{"compound": "4H-SiC", "system": "substitutional Sc impurity at the Si site complexed with a substitutional Mg impurity at the Si site, in its lowest form at each charge", "method": "HSE", "remark": "the spin is unsure; not checked against measurements", "relaxation volume (charge +1, Fermi level at the valence band top) [Å³]": 16.8, "relaxation volume (charge +1, Fermi level at the conduction band bottom) [Å³]": 17.2, "slope of the formation energy with tensile biaxial strain in the (001) plane (charge +1, Fermi level at the valence band top) [meV/%]": -544, "slope of the formation energy with tensile strain under uniaxial stress along [100] (charge +1, Fermi level at the valence band top, minimum over orientations) [meV/%]": -218, "slope of the formation energy with tensile strain under uniaxial stress along [100] (charge +1, Fermi level at the valence band top, maximum over orientations) [meV/%]": -214}
{"compound": "zircon-type HfSiO4", "system": "Al interstitial, in the lowest form on its migration path", "method": "HSE", "remark": "a rival form or path lies close; not checked against measurements", "relaxation volume (charge +1, Fermi level at the valence band top) [Å³]": 12.3, "relaxation volume (charge +1, Fermi level at the conduction band bottom) [Å³]": 16.3}
{"compound": "rutile SnO2", "space_group": "P42/mnm", "system": "Cr on Sn's site, in its lowest form at each charge", "method": "r²SCAN", "remark": "the spin is unsure; not checked against measurements", "relaxation volume (charge +1, Fermi level at the valence band top) [Å³]": -9.5, "relaxation volume (charge +1, Fermi level at the conduction band bottom) [Å³]": -0.9}
{"compound": "α-quartz SiO2", "system": "substitutional S impurity at the O site complexed with a substitutional Hf impurity at the Si site, in its lowest form at each charge", "method": "HSE", "remark": "not checked against measurements", "relaxation volume (charge +1, Fermi level at the valence band top) [Å³]": 22.9, "relaxation volume (charge +1, Fermi level at the conduction band bottom) [Å³]": 39.7}
{"compound": "m-HfO2", "system": "substitutional Ti impurity at the Hf site complexed with a substitutional S impurity at the O site, in its lowest form at each charge", "method": "DD-r2SCAN", "remark": "not checked against measurements", "relaxation volume (charge -2, Fermi level at the valence band top) [Å³]": 6.2, "relaxation volume (charge -2, Fermi level at the conduction band bottom) [Å³]": 3.7}
{"compound": "Ru2Al3", "space_group": "I4/mmm", "system": "S trapped at a vacancy of Ru, S next to 4 Ru and 5 Al, one Al atom moved from its own site to a site of Ru", "method": "r²SCAN", "remark": "rough, from a coarse k-mesh", "relaxation volume [Å³]": 3.2}
{"compound": "ZrSiO4", "space_group": "I41/amd", "system": "interstitial H, in the lowest form on its migration path", "method": "r²SCAN", "remark": "not checked against measurements", "relaxation volume (charge -1, Fermi level at the valence band top) [Å³]": 2.9, "relaxation volume (charge -1, Fermi level at the conduction band bottom) [Å³]": -1.5}
{"compound": "cubic Y2O3", "space_group": "Ia-3, no. 206", "system": "Ti interstitial, in the lowest form on its migration path", "method": "GGA-PBEsol", "remark": "depends on the cell's size; not checked against measurements", "relaxation volume (charge +4, Fermi level at the valence band top) [Å³]": 21.4, "relaxation volume (charge +4, Fermi level at the conduction band bottom) [Å³]": 37.8}
{"compound": "α-Al2O3", "space_group": "R-3c", "system": "Ca on Al's site next to interstitial H, in its lowest form at each charge", "method": "r²SCAN", "remark": "not checked against measurements", "relaxation volume (charge +1, Fermi level at the valence band top) [Å³]": 14.4, "relaxation volume (charge +1, Fermi level at the conduction band bottom) [Å³]": 22.4}
{"compound": "ZnTe", "space_group": "F-43m, no. 216", "system": "substitutional Ti impurity at the Zn site, in its lowest form at each charge", "method": "HSE", "remark": "not checked against measurements", "relaxation volume (charge 0) [Å³]": 11.1, "slope of the formation energy with tensile biaxial strain in the (001) plane (charge 0) [meV/%]": -30, "slope of the formation energy with tensile strain under uniaxial stress along [110] (charge 0) [meV/%]": -15}
{"compound": "beta-Si3N4", "space_group": "P63/m, no. 176", "system": "substitutional Mg impurity at the Si site complexed with a substitutional B impurity at the Si site, in its lowest form at each charge", "method": "DD-r2SCAN", "remark": "not checked against measurements", "relaxation volume (charge 0) [Å³]": 4.6}
{"compound": "wurtzite AlN", "space_group": "P63mc, no. 186", "system": "missing N atom complexed with a substitutional Ca impurity at the Al site, in its lowest form at each charge", "method": "HSE", "remark": "not checked against measurements", "relaxation volume (charge +2, Fermi level at the valence band top) [Å³]": 13.2, "relaxation volume (charge +2, Fermi level at the conduction band bottom) [Å³]": 27.2, "slope of the formation energy with tensile biaxial strain in the (001) plane (charge +2, Fermi level at the valence band top) [meV/%]": -135, "slope of the formation energy with tensile strain under uniaxial stress along [100] (charge +2, Fermi level at the valence band top, minimum over orientations) [meV/%]": -51, "slope of the formation energy with tensile strain under uniaxial stress along [100] (charge +2, Fermi level at the valence band top, maximum over orientations) [meV/%]": -46}